Relaxed structures from a DFT study of these cases:
- an O vacancy with added 2 H near the interface of SiO2 on the polar faces of GaN
- an O vacancy near the interface of SiO2 on the polar faces of GaN

They can include metastable forms and reference structures, such as a clean host or a free molecule. Learned potentials proposed many of the starting structures, and made any amorphous part.

A periodic cell (Ga79H8N75O72Si33), relaxed in r2SCAN:
267
Lattice="11.4786 0 0 -0.4415 11.4701 0 0.483 -0.349 25.1699" pbc="T T T"
N 2.299 8.857 0.434
N 8.456 7.208 0.507
N 4.589 11.122 0.601
N 9.377 4.19 0.699
N 6.246 4.889 0.744
N 3.219 5.742 0.714
N 0.114 6.489 0.713
N 5.408 8.019 0.684
N 1.884 0.471 0.844
N 1.005 3.476 0.846
N 10.705 9.571 0.824
N 7.716 10.362 0.842
N 10.309 1.196 0.905
N 7.192 1.932 0.896
N 4.106 2.73 0.965
Ga 4.069 9.355 1.215
Ga 3.713 0.891 1.349
Ga 8.011 5.44 1.267
Ga 1.876 7.07 1.263
Ga 10.249 7.742 1.252
Ga 7.195 8.555 1.322
Ga 1.024 10.098 1.314
Ga 6.753 0.12 1.385
Ga 8.972 2.438 1.436
Ga 2.758 4.004 1.434
Ga 11.118 4.747 1.36
Ga 4.994 6.21 1.37
Ga 0.558 1.711 1.498
Ga 5.875 3.193 1.524
Ga 9.449 10.896 1.493
N 1.892 7.05 3.247
N 10.244 7.779 3.242
N 4.085 9.321 3.216
N 6.746 0.124 3.344
N 3.672 0.894 3.329
N 11.14 4.727 3.317
N 8.053 5.499 3.256
N 4.981 6.259 3.311
N 7.184 8.54 3.276
N 1.015 10.074 3.277
N 0.576 1.681 3.419
N 8.945 2.441 3.388
N 5.862 3.194 3.437
N 2.76 3.981 3.367
N 9.411 10.849 3.416
Ga 3.21 5.774 3.945
Ga 0.113 6.526 3.901
Ga 8.5 7.264 3.936
Ga 5.408 8.053 3.919
Ga 2.342 8.819 3.926
Ga 10.736 9.543 3.944
Ga 1.906 0.38 3.963
Ga 10.281 1.173 4.024
Ga 7.184 1.903 4.01
Ga 4.077 2.682 4
Ga 0.993 3.478 3.995
Ga 9.368 4.243 3.963
Ga 6.31 5 3.98
Ga 7.629 10.318 3.97
Ga 4.538 11.082 3.958
N 1.889 0.379 5.918
N 7.168 1.912 5.947
N 0.991 3.46 5.926
N 9.364 4.242 5.915
N 6.299 4.999 5.928
N 3.224 5.76 5.892
N 0.12 6.519 5.875
N 8.498 7.274 5.9
N 5.421 8.048 5.892
N 2.344 8.826 5.889
N 10.741 9.554 5.898
N 7.629 10.32 5.927
N 4.54 11.087 5.922
N 10.279 1.16 5.971
N 4.072 2.69 5.951
Ga 8.932 2.449 6.54
Ga 11.142 4.728 6.529
Ga 1.901 7.035 6.499
Ga 10.264 7.788 6.535
Ga 9.408 10.815 6.547
Ga 6.749 0.125 6.571
Ga 3.646 0.889 6.555
Ga 0.588 1.67 6.564
Ga 5.852 3.213 6.558
Ga 2.745 3.99 6.553
Ga 8.048 5.506 6.593
Ga 4.98 6.27 6.57
Ga 7.181 8.544 6.572
Ga 4.107 9.308 6.568
Ga 1.009 10.078 6.57
N 1.924 7.035 8.427
N 6.758 0.128 8.529
N 3.639 0.892 8.508
N 0.6 1.661 8.521
N 8.914 2.444 8.469
N 5.84 3.22 8.507
N 2.714 3.999 8.495
N 11.135 4.705 8.474
N 4.988 6.266 8.534
N 10.256 7.79 8.491
N 7.191 8.549 8.539
N 4.123 9.307 8.541
N 1.009 10.083 8.548
N 9.429 10.801 8.499
N 8.027 5.5 8.558
Ga 10.263 1.164 9.018
Ga 0.154 6.511 8.994
Ga 7.158 1.937 9.138
Ga 4.046 2.718 9.066
Ga 9.367 4.211 9.131
Ga 2.332 8.787 9.131
Ga 4.539 11.119 9.13
Ga 1.901 0.388 9.223
Ga 0.972 3.451 9.185
Ga 6.259 4.976 9.244
Ga 3.214 5.761 9.168
Ga 8.505 7.275 9.2
Ga 5.453 8.022 9.212
Ga 10.743 9.534 9.208
Ga 7.668 10.332 9.174
N 10.227 1.174 10.896
N 0.217 6.51 10.86
N 3.984 2.749 10.953
N 7.119 1.942 11.089
N 9.352 4.197 11.071
N 3.23 5.749 11.089
N 2.365 8.787 11.075
N 7.735 10.358 11.125
N 4.526 11.139 11.115
N 0.898 3.421 11.212
N 8.503 7.259 11.179
N 5.476 8.047 11.234
N 1.921 0.398 11.274
N 6.21 4.947 11.262
N 10.788 9.476 11.258
Ga 4.111 9.331 11.505
Ga 11.102 4.832 11.605
Ga 6.79 0.146 11.714
Ga 3.737 1.036 11.732
Ga 0.429 1.564 11.707
Ga 8.916 2.406 11.667
Ga 5.715 3.108 11.736
Ga 1.897 6.986 11.745
Ga 10.343 7.583 11.67
Ga 9.533 10.899 11.684
Ga 2.716 3.99 11.795
Ga 8.012 5.439 11.775
Ga 7.265 8.607 11.895
Ga 1.099 10.029 11.915
Ga 4.907 6.264 11.964
O 10.634 6.038 13.056
O 10.97 0.326 13.188
O 4.891 2.037 13.218
H 2.737 3.939 13.32
H 1.718 6.9 13.257
O 8.935 1.983 13.431
O 6.178 11.257 13.451
O 8.186 5.293 13.565
O 1.662 9.875 13.634
O 7.42 8.915 13.691
O 4.776 6.414 13.786
Si 9.608 5.573 14.245
Si 9.827 0.925 14.253
Si 7.083 10.334 14.412
O 8.508 11.109 14.73
Si 4.978 2.426 14.822
H 0.57 7.916 14.847
O 6.06 3.657 14.87
Si 1.691 8.866 14.904
O 10.155 4.246 14.962
O 3.121 8.08 14.98
H 3.74 10.681 15.031
Si 3.916 6.673 15.132
O 3.522 2.897 15.345
O 2.818 5.467 15.321
O 9.623 6.825 15.273
O 10.575 1.675 15.473
O 0.989 3.48 15.69
O 6.146 10.234 15.742
O 5.476 1.214 15.756
Si 10.898 3.198 15.939
Si 2.499 4.005 15.939
O 7.372 5.853 16.035
Si 4.773 11.081 15.985
Si 6.783 4.324 16.165
O 1.541 9.693 16.301
Si 8.526 6.953 16.44
O 4.789 6.777 16.535
O 7.914 3.304 16.698
O 8.206 8.533 16.658
O 10.497 9.918 16.872
O 5.632 4.442 17.308
O 10.356 3.353 17.476
O 2.631 4.107 17.525
Si 0.499 9.658 17.523
Si 9.019 9.668 17.5
O 4.246 10.825 17.494
O 8.092 10.981 17.693
Si 5.275 5.936 17.856
O 9.125 6.478 17.866
Si 8.823 3.21 18.047
O 0.54 8.215 18.294
O 0.907 10.847 18.558
O 6.607 6.438 18.684
O 8.576 1.829 18.83
Si 2.745 4.879 18.921
O 4.068 5.824 18.919
Si 4.87 -0.153 19.024
Si 8.001 0.331 19.004
O 9.379 9.212 19.02
O 8.36 4.371 19.09
Si 8.141 5.98 19.06
O 6.411 0.307 19.168
O 1.459 5.831 19.176
O 3.97 1.178 19.279
Si 0.995 7.329 19.58
O 2.889 3.68 19.977
O 4.021 10.072 20.009
Si 1.19 -0.112 20.095
O 2.272 8.063 20.243
O 1.641 1.425 20.329
Si 3.122 2.121 20.3
O 8.142 11.091 20.348
Si 9.428 10.119 20.373
O 8.603 6.633 20.455
O 10.689 11.119 20.511
O 11.233 7.159 20.633
Si 2.872 9.393 20.945
O 1.678 10.478 21.075
Si 9.774 7.377 21.294
O 9.475 8.96 21.485
O 3.979 2.21 21.666
O 5.35 0.04 22.331
O 3.252 8.941 22.468
Si 4.838 1.48 22.804
O 9.669 6.757 22.816
O 5.736 8.958 23.402
O 4.922 4.468 23.505
O 11.064 4.589 23.538
O 1.128 7.647 23.499
O 6.054 2.236 23.577
O 9.776 2.228 23.614
O 8.367 4.419 23.629
O 2.328 5.04 23.557
O 6.976 6.561 23.648
O 1.117 1.189 23.726
O 7.789 -0.249 23.799
O 4.277 6.91 23.795
O 8.322 8.633 23.831
Si 2.293 8.703 23.775
Ga 5.601 10.698 23.775
O 9.912 10.65 23.823
O 3.696 1.039 23.942
Ga 0.763 5.899 23.922
Si 8.533 7.046 23.934
O 1.639 10.2 23.874
Si 9.793 3.768 24.043
Ga 6.607 4.005 23.965
Ga 10.853 0.892 24.1
Si 3.777 5.382 24.086
Si 5.738 7.558 24.081
Si 8.445 10.168 24.241
Si 2.31 0.281 24.253
H 7.645 1.552 25.04
H 1.497 3.073 24.992
H 11.132 9.343 24.977
H 4.669 2.406 25.119

A periodic cell (Ga79H8N75O72Si33, charge +2), relaxed in r2SCAN:
267
Lattice="11.4786 0 0 -0.4415 11.4701 0 0.483 -0.349 25.1699" pbc="T T T"
N 2.296 8.863 0.434
N 8.452 7.216 0.511
N 4.586 11.128 0.606
N 9.372 4.198 0.706
N 6.242 4.899 0.749
N 3.216 5.749 0.72
N 0.109 6.496 0.713
N 5.403 8.025 0.685
N 1.881 0.476 0.847
N 10.7 9.576 0.828
N 7.713 10.368 0.848
N 10.306 1.202 0.909
N 7.188 1.94 0.899
N 1.001 3.484 0.852
N 4.099 2.737 0.962
Ga 10.243 7.748 1.247
Ga 4.063 9.36 1.211
Ga 3.709 0.896 1.346
Ga 8.009 5.45 1.268
Ga 1.869 7.078 1.257
Ga 7.191 8.561 1.319
Ga 1.02 10.104 1.311
Ga 6.752 0.126 1.383
Ga 8.97 2.446 1.433
Ga 2.753 4.012 1.435
Ga 11.114 4.756 1.357
Ga 4.989 6.222 1.371
Ga 0.555 1.718 1.496
Ga 5.87 3.202 1.52
Ga 9.446 10.902 1.49
N 10.241 7.784 3.245
N 4.083 9.326 3.22
N 6.743 0.13 3.347
N 3.67 0.9 3.332
N 11.138 4.733 3.323
N 8.05 5.504 3.263
N 4.978 6.265 3.317
N 1.889 7.055 3.251
N 7.181 8.544 3.28
N 1.013 10.079 3.28
N 0.574 1.687 3.423
N 8.942 2.446 3.392
N 5.859 3.2 3.438
N 2.758 3.987 3.373
N 9.409 10.854 3.419
Ga 3.207 5.78 3.946
Ga 0.111 6.532 3.899
Ga 8.498 7.269 3.936
Ga 5.406 8.059 3.921
Ga 2.34 8.824 3.926
Ga 10.734 9.548 3.942
Ga 1.904 0.384 3.962
Ga 10.28 1.176 4.024
Ga 7.182 1.906 4.009
Ga 4.076 2.685 4.002
Ga 0.991 3.482 3.995
Ga 9.367 4.247 3.963
Ga 6.307 5.004 3.982
Ga 7.627 10.321 3.969
Ga 4.536 11.086 3.957
N 1.888 0.386 5.921
N 7.165 1.917 5.949
N 0.991 3.467 5.934
N 9.364 4.247 5.919
N 6.296 5.005 5.934
N 3.222 5.766 5.902
N 0.118 6.525 5.88
N 8.496 7.28 5.905
N 5.418 8.052 5.899
N 2.343 8.831 5.895
N 10.74 9.56 5.9
N 7.627 10.325 5.929
N 4.538 11.093 5.925
N 10.278 1.166 5.974
N 4.071 2.696 5.957
Ga 8.93 2.454 6.543
Ga 11.139 4.736 6.53
Ga 1.895 7.045 6.5
Ga 10.259 7.798 6.535
Ga 9.404 10.822 6.549
Ga 6.746 0.13 6.574
Ga 3.645 0.895 6.559
Ga 0.586 1.675 6.568
Ga 5.851 3.219 6.563
Ga 2.744 3.996 6.558
Ga 8.045 5.513 6.596
Ga 4.977 6.278 6.577
Ga 7.178 8.551 6.576
Ga 4.105 9.316 6.572
Ga 1.005 10.087 6.573
N 1.925 7.037 8.438
N 6.758 0.13 8.533
N 3.64 0.895 8.512
N 0.6 1.665 8.525
N 8.914 2.447 8.471
N 5.841 3.22 8.511
N 2.714 4.001 8.508
N 11.136 4.708 8.482
N 4.985 6.267 8.549
N 10.257 7.794 8.494
N 7.19 8.551 8.543
N 4.125 9.309 8.548
N 9.429 10.803 8.501
N 8.026 5.503 8.561
N 1.01 10.088 8.552
Ga 10.264 1.165 9.024
Ga 0.148 6.515 8.991
Ga 7.159 1.936 9.146
Ga 4.051 2.715 9.074
Ga 9.365 4.21 9.137
Ga 2.335 8.797 9.132
Ga 4.542 11.122 9.141
Ga 1.903 0.394 9.234
Ga 0.971 3.448 9.197
Ga 3.211 5.762 9.169
Ga 8.505 7.277 9.206
Ga 5.456 8.026 9.225
Ga 10.745 9.539 9.216
Ga 7.67 10.334 9.182
Ga 6.262 4.972 9.253
N 10.229 1.177 10.899
N 0.223 6.513 10.863
N 3.989 2.75 10.959
N 7.121 1.942 11.093
N 9.357 4.197 11.073
N 3.236 5.747 11.112
N 2.37 8.789 11.081
N 7.738 10.357 11.13
N 4.527 11.142 11.121
N 0.901 3.423 11.227
N 8.506 7.261 11.178
N 5.477 8.048 11.241
N 1.925 0.408 11.277
N 6.215 4.943 11.261
N 10.793 9.477 11.265
Ga 4.119 9.339 11.529
Ga 11.101 4.832 11.62
Ga 6.792 0.149 11.729
Ga 0.424 1.559 11.731
Ga 8.916 2.407 11.678
Ga 1.897 7.001 11.713
Ga 10.338 7.588 11.688
Ga 9.531 10.903 11.697
Ga 3.744 1.038 11.757
Ga 5.721 3.107 11.755
Ga 2.72 3.979 11.794
Ga 8.014 5.442 11.781
Ga 7.267 8.609 11.907
Ga 1.098 10.048 11.917
Ga 4.93 6.266 11.976
O 10.641 6.054 13.054
O 10.98 0.334 13.188
O 4.896 2.028 13.218
H 1.702 6.895 13.249
H 2.76 3.931 13.325
O 8.931 1.97 13.433
O 6.172 11.229 13.453
O 8.197 5.297 13.562
O 1.711 9.914 13.621
O 7.424 8.903 13.698
O 4.814 6.391 13.79
Si 9.831 0.923 14.263
Si 9.616 5.575 14.253
Si 7.088 10.321 14.426
H 0.62 7.909 14.72
O 8.517 11.097 14.717
Si 4.986 2.424 14.829
O 6.072 3.649 14.865
O 10.174 4.237 14.934
O 3.151 8.073 14.913
Si 1.735 8.879 14.87
H 3.747 10.666 15.038
Si 3.937 6.661 15.123
O 3.526 2.907 15.331
O 2.814 5.468 15.272
O 9.64 6.823 15.278
O 10.581 1.674 15.475
O 0.997 3.478 15.678
O 5.472 1.205 15.757
O 6.151 10.229 15.752
Si 10.905 3.2 15.938
Si 2.501 4.012 15.928
O 7.381 5.853 16.024
Si 4.775 11.073 15.998
Si 6.793 4.323 16.163
O 1.537 9.638 16.287
Si 8.533 6.953 16.443
O 4.779 6.773 16.532
O 8.209 8.533 16.646
O 7.924 3.306 16.693
O 10.504 9.902 16.864
O 5.635 4.446 17.297
O 10.364 3.368 17.467
O 2.641 4.152 17.505
Si 0.498 9.632 17.523
Si 9.024 9.663 17.497
O 4.24 10.814 17.5
O 8.107 10.982 17.684
Si 5.284 5.936 17.859
O 9.132 6.481 17.868
Si 8.832 3.213 18.046
O 0.542 8.196 18.295
O 0.927 10.824 18.543
O 6.617 6.442 18.676
O 8.591 1.829 18.822
Si 2.754 4.894 18.92
O 4.078 5.835 18.923
Si 4.882 -0.154 19.027
Si 8.013 0.333 18.995
O 9.381 9.202 19.016
O 8.363 4.372 19.087
Si 8.148 5.981 19.062
O 6.422 0.309 19.151
O 1.468 5.832 19.198
O 3.982 1.176 19.28
Si 0.998 7.328 19.594
O 2.903 3.679 19.953
O 4.039 10.08 20.027
Si 1.193 -0.114 20.073
O 1.626 1.432 20.285
Si 3.109 2.119 20.276
O 2.269 8.077 20.254
O 8.147 11.091 20.341
Si 9.428 10.114 20.366
O 8.606 6.629 20.461
O 10.697 11.105 20.494
O 11.237 7.163 20.647
Si 2.874 9.408 20.945
O 1.693 10.507 21.073
Si 9.774 7.38 21.294
O 9.469 8.963 21.488
O 3.93 2.2 21.67
O 5.405 0.077 22.321
O 3.251 8.972 22.48
Si 4.812 1.492 22.791
O 9.674 6.765 22.825
O 5.722 8.966 23.405
O 4.919 4.469 23.507
O 11.069 4.579 23.545
O 1.13 7.643 23.495
O 9.755 2.226 23.635
O 6.018 2.269 23.57
O 8.373 4.434 23.632
O 2.322 5.031 23.568
O 1.117 1.206 23.737
O 6.971 6.558 23.654
O 7.782 -0.236 23.814
O 4.279 6.905 23.789
O 8.302 8.637 23.838
Si 2.28 8.712 23.77
Ga 5.597 10.703 23.784
O 9.91 10.653 23.832
O 3.705 0.995 23.935
Ga 0.757 5.901 23.91
Si 8.531 7.052 23.932
O 1.602 10.197 23.886
Si 9.792 3.77 24.046
Ga 6.617 4.05 23.961
Ga 10.85 0.897 24.091
Si 3.768 5.384 24.09
Si 5.734 7.562 24.079
Si 8.441 10.173 24.241
Si 2.298 0.276 24.252
H 7.654 1.556 25.042
H 1.492 3.083 24.997
H 11.128 9.35 24.98
H 4.662 2.416 25.117

A periodic cell (Ga79H8N75O72Si33, charge +4), relaxed in r2SCAN:
267
Lattice="11.4786 0 0 -0.4415 11.4701 0 0.483 -0.349 25.1699" pbc="T T T"
N 2.304 8.841 0.431
N 8.464 7.199 0.512
N 4.6 11.109 0.598
N 9.386 4.18 0.699
N 6.256 4.886 0.74
N 3.232 5.73 0.715
N 0.122 6.475 0.71
N 5.415 8.011 0.677
N 1.892 0.456 0.846
N 1.015 3.467 0.848
N 10.712 9.557 0.827
N 7.727 10.351 0.841
N 10.32 1.182 0.898
N 7.202 1.924 0.885
N 4.111 2.719 0.952
Ga 10.257 7.729 1.243
Ga 4.074 9.343 1.203
Ga 3.722 0.878 1.334
Ga 8.025 5.434 1.262
Ga 1.88 7.058 1.253
Ga 7.204 8.546 1.311
Ga 1.03 10.086 1.312
Ga 6.766 0.111 1.37
Ga 8.984 2.429 1.421
Ga 2.765 3.996 1.43
Ga 11.126 4.739 1.353
Ga 5.003 6.209 1.366
Ga 0.566 1.702 1.487
Ga 5.884 3.186 1.504
Ga 9.458 10.887 1.483
N 1.907 7.042 3.248
N 10.261 7.771 3.245
N 4.099 9.312 3.215
N 6.761 0.117 3.337
N 3.688 0.887 3.323
N 11.156 4.722 3.32
N 8.07 5.491 3.257
N 4.997 6.252 3.312
N 7.2 8.531 3.274
N 1.031 10.065 3.281
N 0.59 1.676 3.415
N 8.961 2.434 3.381
N 5.879 3.187 3.424
N 2.777 3.975 3.369
N 9.426 10.841 3.413
Ga 3.227 5.767 3.946
Ga 0.133 6.518 3.902
Ga 8.519 7.255 3.934
Ga 5.428 8.045 3.916
Ga 2.36 8.808 3.926
Ga 10.752 9.533 3.941
Ga 4.556 11.072 3.948
Ga 1.924 0.372 3.955
Ga 10.299 1.162 4.02
Ga 7.203 1.891 4
Ga 4.098 2.671 3.992
Ga 1.01 3.468 3.992
Ga 9.388 4.232 3.961
Ga 6.329 4.988 3.974
Ga 7.648 10.306 3.964
N 1.906 0.382 5.912
N 7.187 1.91 5.939
N 4.093 2.69 5.945
N 1.008 3.461 5.928
N 9.384 4.239 5.916
N 6.32 4.996 5.925
N 3.24 5.763 5.902
N 0.14 6.521 5.886
N 8.517 7.272 5.902
N 5.441 8.046 5.893
N 2.361 8.823 5.9
N 10.755 9.555 5.899
N 7.647 10.317 5.923
N 4.559 11.087 5.916
N 10.296 1.159 5.969
Ga 3.663 0.892 6.546
Ga 8.947 2.449 6.543
Ga 2.763 3.988 6.544
Ga 11.155 4.731 6.531
Ga 1.915 7.037 6.512
Ga 10.277 7.793 6.535
Ga 6.768 0.126 6.566
Ga 0.6 1.673 6.562
Ga 5.873 3.212 6.554
Ga 8.066 5.507 6.595
Ga 5.002 6.27 6.562
Ga 7.2 8.546 6.574
Ga 4.129 9.311 6.559
Ga 1.02 10.086 6.56
Ga 9.42 10.819 6.551
N 6.784 0.129 8.523
N 3.66 0.898 8.498
N 0.616 1.673 8.521
N 8.934 2.445 8.473
N 5.866 3.219 8.503
N 2.736 3.998 8.491
N 11.154 4.715 8.485
N 5.017 6.263 8.534
N 1.943 7.041 8.473
N 10.277 7.8 8.496
N 7.215 8.55 8.544
N 4.153 9.312 8.541
N 1.028 10.1 8.543
N 9.447 10.806 8.504
N 8.056 5.503 8.562
Ga 10.283 1.166 9.028
Ga 0.146 6.515 8.99
Ga 7.181 1.931 9.144
Ga 4.075 2.716 9.059
Ga 9.388 4.204 9.144
Ga 3.262 5.737 9.133
Ga 2.364 8.833 9.087
Ga 4.568 11.132 9.119
Ga 1.923 0.407 9.209
Ga 0.993 3.458 9.183
Ga 6.294 4.969 9.24
Ga 8.532 7.278 9.208
Ga 5.482 8.019 9.208
Ga 10.764 9.545 9.212
Ga 7.689 10.334 9.185
N 10.251 1.181 10.91
N 4.003 2.768 10.942
N 0.215 6.528 10.899
N 7.134 1.936 11.097
N 9.378 4.191 11.085
N 3.26 5.75 11.117
N 2.395 8.832 11.1
N 7.752 10.356 11.14
N 4.542 11.155 11.093
N 0.921 3.443 11.207
N 8.539 7.261 11.185
N 5.496 8.038 11.232
N 10.826 9.488 11.247
N 1.942 0.426 11.269
N 6.235 4.946 11.253
Ga 1.944 7.028 11.362
Ga 4.177 9.357 11.499
Ga 11.112 4.821 11.65
Ga 6.804 0.147 11.742
Ga 3.763 1.052 11.728
Ga 0.452 1.591 11.675
Ga 8.928 2.4 11.694
Ga 5.737 3.11 11.727
Ga 10.346 7.622 11.74
Ga 9.544 10.902 11.699
Ga 2.732 3.968 11.81
Ga 8.037 5.441 11.775
Ga 7.288 8.598 11.893
Ga 1.105 10.089 11.902
Ga 4.966 6.261 11.976
O 10.697 6.023 13.102
O 10.916 0.223 13.22
O 4.874 1.988 13.192
H 2.764 3.947 13.329
O 8.874 1.879 13.427
O 6.076 11.104 13.438
O 8.213 5.301 13.554
O 1.791 9.982 13.62
O 7.41 8.831 13.699
O 4.806 6.323 13.79
H 10.642 9.077 13.891
H 10.366 8.467 14.232
Si 9.779 0.849 14.276
Si 9.632 5.519 14.264
Si 7.042 10.24 14.405
Si 4.925 2.377 14.794
O 3.125 8.001 14.818
O 8.414 11.062 14.764
O 6.066 3.534 14.885
O 10.132 4.141 14.906
Si 2.364 9.39 14.972
Si 3.936 6.585 15.122
H 3.611 10.419 15.177
O 3.489 2.872 15.32
O 2.783 5.438 15.275
O 9.662 6.73 15.332
O 10.548 1.601 15.477
O 5.301 1.058 15.673
O 0.963 3.43 15.662
O 6.058 10.096 15.727
Si 10.874 3.131 15.931
Si 2.459 3.976 15.926
O 7.378 5.768 16.028
Si 4.804 11 16.117
Si 6.771 4.247 16.179
O 1.517 9.569 16.284
O 4.758 6.754 16.529
Si 8.522 6.869 16.467
O 8.193 8.457 16.637
O 7.877 3.214 16.724
O 10.488 9.83 16.834
O 5.583 4.404 17.273
O 10.334 3.317 17.458
O 2.605 4.098 17.5
Si 0.46 9.566 17.529
Si 9.007 9.593 17.484
O 4.176 10.724 17.544
O 8.071 10.904 17.664
Si 5.256 5.891 17.859
O 9.108 6.418 17.899
Si 8.814 3.147 18.061
O 0.54 8.13 18.274
O 0.897 10.765 18.53
O 6.592 6.376 18.677
O 8.595 1.753 18.826
Si 2.725 4.843 18.913
O 4.042 5.796 18.908
Si 8.003 0.264 18.984
O 9.385 9.151 19
Si 4.861 -0.206 19.086
O 6.401 0.251 19.095
O 8.334 4.302 19.1
Si 8.12 5.911 19.085
O 1.438 5.774 19.197
O 3.964 1.122 19.296
Si 0.978 7.27 19.59
O 2.888 3.63 19.946
Si 1.162 -0.165 20.065
O 4.037 10.021 20.062
O 2.249 8.025 20.25
O 1.597 1.381 20.264
Si 3.072 2.075 20.278
O 8.11 11.01 20.328
Si 9.408 10.054 20.358
O 8.579 6.562 20.483
O 10.668 11.056 20.485
O 11.214 7.12 20.634
Si 2.845 9.349 20.953
O 1.672 10.457 21.057
Si 9.756 7.327 21.293
O 9.442 8.907 21.479
O 3.885 2.153 21.676
O 5.447 0.081 22.304
O 3.24 8.936 22.485
Si 4.801 1.472 22.781
O 9.685 6.734 22.833
O 5.717 8.946 23.389
O 5.999 2.277 23.547
O 4.934 4.452 23.492
O 11.089 4.543 23.536
O 1.124 7.617 23.498
O 9.755 2.198 23.637
O 8.393 4.418 23.621
O 2.331 5.004 23.567
O 1.133 1.189 23.734
O 6.98 6.529 23.655
O 7.792 -0.257 23.81
O 4.296 6.875 23.778
O 8.295 8.613 23.837
Si 2.27 8.687 23.777
O 9.922 10.627 23.822
Ga 5.609 10.681 23.774
O 3.728 0.937 23.933
Ga 0.763 5.872 23.902
Si 8.541 7.028 23.932
O 1.594 10.171 23.887
Si 9.807 3.743 24.035
Ga 6.64 4.066 23.95
Ga 10.863 0.873 24.075
Si 3.774 5.362 24.087
Si 5.746 7.543 24.069
Si 2.303 0.248 24.25
Si 8.453 10.15 24.231
H 7.68 1.539 25.028
H 1.504 3.07 24.993
H 11.142 9.33 24.978
H 4.672 2.401 25.106
